First-principles data

Q: What does DFT-r2SCAN give for Cd4HgSe2Te3 in Imm2, #44 (+1% biaxial strain in the (100) plane)?
A: The strain energy is 1.382 meV atom⁻¹ and the average in-plane stress (σ_xx + σ_yy)/2 (tensile > 0) is 0.693 GPa.

Q: What does PBEsol+D3(BJ) give for Mg2Cd2S3Se in Cmmm, #65 (+2% biaxial strain in the (010) plane)?
A: The strain energy is 8.404 meV atom⁻¹ and the average in-plane stress (σ_xx + σ_yy)/2 (tensile > 0) is 3.373 GPa.

Q: What does PET-MAD-S 1.6 (machine-learned potential) give for Ga4N2PAs in I-42m, #121 (+1% biaxial strain in the (110) plane)?
A: The strain energy is 2.374 meV atom⁻¹ and the average in-plane stress (σ_xx + σ_yy)/2 (tensile > 0) is 2.296 GPa.

Task: estimate the PET-OMat-S+D3(BJ) (machine-learned potential) result for 2H-tin(IV) sulfide (-3.6% biaxial strain in the (0001) plane).
Answer: strain energy 31.10 meV atom⁻¹ and average in-plane stress (σ_xx + σ_yy)/2 (tensile > 0) -6.259 GPa

Q: What does optB86b-vdW give for ThTc2Si2 in I4/mmm (+1.6% biaxial strain in the (001) plane) (remark: doubtful)?
A: The strain energy is 2.489 meV atom⁻¹.

Task: estimate the PET-OMat-S (machine-learned potential) result for SrPbSnTiO6 in I-4, #82 (-0.75% biaxial strain in the (100) plane).
Answer: strain energy 1.369 meV atom⁻¹ and average in-plane stress (σ_xx + σ_yy)/2 (tensile > 0) -2.243 GPa

Q: What does DFT-PBE give for a sheet of CdBrI (+0.8% biaxial strain in its plane)?
A: The strain energy is 0.652 meV atom⁻¹ and the average in-plane stress σ_2D (+ tensile, − compressive) is 0.263 N/m.

Q: What does rigid-ion Morse (force field) give for BST50 (BaSrTi2O6) in Amm2, #38 (-1.5% biaxial strain in the (001) plane) (remark: doubtful)?
A: The strain energy is 4.157 meV atom⁻¹ and the average in-plane stress (σ_xx + σ_yy)/2 (tensile > 0) is -3.639 GPa.

Q: What does PET-OMat-S (machine-learned potential) give for Heusler MnFe2Si (-2% uniaxial strain along [111])?
A: The strain energy is 6.217 meV atom⁻¹ and the σ_uniaxial (tensile > 0) is -9.253 GPa.

Task: estimate the MEAM (force field) result for MnFe2 in P-3m1, #164 (+1.5% biaxial strain in the (0001) plane, other dimensions held).
Answer: strain energy 5.449 meV atom⁻¹ and average in-plane stress (σ_xx + σ_yy)/2 (tensile > 0) 4.715 GPa

Task: estimate the DFT-PBEsol result for 2H-SiC in P63mc (+1.5% biaxial strain in the (0001) plane, other dimensions held).
Answer: strain energy 8.331 meV atom⁻¹ and average in-plane stress (σ_xx + σ_yy)/2 (tensile > 0) 8.630 GPa

Q: What does PET-MAD-S 1.6 (machine-learned potential) give for Heusler LuCu2In in Fm-3m (+1.5% shear strain between [110] and [001])?
A: The strain energy is 0.693 meV atom⁻¹ and the shear stress τ is 0.877 GPa.

Task: estimate the MACE-MPA-0 (machine-learned potential) result for Fe3CoNi8 in P2/m, #10 (+2.25% uniaxial strain along [001]).
Answer: strain energy 3.853 meV atom⁻¹ and σ_uniaxial (tensile > 0) 4.832 GPa

Q: What does MEAM (force field) give for A15 V3Pt in Pm-3n (+1.5% biaxial strain in the (110) plane)?
A: The strain energy is 4.558 meV atom⁻¹ and the average in-plane stress (σ_xx + σ_yy)/2 (tensile > 0) is 3.497 GPa.

Task: estimate the GFN1-xTB (tight binding) result for Ga3P2As in Cc, #9 (-2% biaxial strain in the (001) plane).
Answer: strain energy 8.316 meV atom⁻¹ and average in-plane stress (σ_xx + σ_yy)/2 (tensile > 0) -3.008 GPa

Q: What does MACE-MPA-0 (machine-learned potential) give for Sr2TiNbO6 in P4/mmm, #123 (+1.6% uniaxial strain along [100])?
A: The strain energy is 2.784 meV atom⁻¹ and the σ_uniaxial (tensile > 0) is 4.194 GPa.

Q: What does PET-OMat-S (machine-learned potential) give for Sr2TiRuO6 in P4/mmm, #123 (+2.4% biaxial strain in the (001) plane, other dimensions held)?
A: The strain energy is 15.94 meV atom⁻¹ and the average in-plane stress (σ_xx + σ_yy)/2 (tensile > 0) is 8.148 GPa.

Q: What does PBE+D3(BJ) give for TaW2MoSe8 in Pmm2, #25 (+1% biaxial strain in the (010) plane)?
A: The strain energy is 2.697 meV atom⁻¹ and the average in-plane stress (σ_xx + σ_yy)/2 (tensile > 0) is 2.164 GPa.

Task: estimate the PET-OMat-S (machine-learned potential) result for Al3InN4 in Pm-3m, #221 (-1% uniaxial strain along [110]).
Answer: strain energy 1.250 meV atom⁻¹ and σ_uniaxial (tensile > 0) -4.079 GPa

Q: What does PET-MAD-S 1.6 (machine-learned potential) give for Li2AgHF2 in P-3m1, #164 (+3% biaxial strain in the (0001) plane, other dimensions held)?
A: The strain energy is 6.941 meV atom⁻¹ and the average in-plane stress (σ_xx + σ_yy)/2 (tensile > 0) is 3.439 GPa.

Task: estimate the PET-OMat-S (machine-learned potential) result for a sheet of Cr3CoS4Br4 (+2.4% uniaxial strain along a shortest lattice vector, other dimensions held).
Answer: strain energy 4.407 meV atom⁻¹ and 2D uniaxial stress σ (positive in tension) 2.061 N/m

Q: What does MACE-MPA-0 (machine-learned potential) give for Pt5PdGe2Si in Amm2, #38 (+2.4% biaxial strain in the (001) plane)?
A: The strain energy is 6.852 meV atom⁻¹ and the average in-plane stress (σ_xx + σ_yy)/2 (tensile > 0) is 2.906 GPa.

Task: estimate the DFT-PBEsol result for InCuGa2O4 in P-6m2, #187 (+1.12% shear strain between [0001] and [11-20]).
Answer: strain energy 0.163 meV atom⁻¹ and shear stress τ 0.425 GPa

Q: What does MACE-MPA-0+D3(BJ) (machine-learned potential) give for NbOI2 in C2 (-3% uniaxial strain along [001], other dimensions held)?
A: The strain energy is 5.931 meV atom⁻¹ and the σ_uniaxial (tensile > 0) is -2.320 GPa.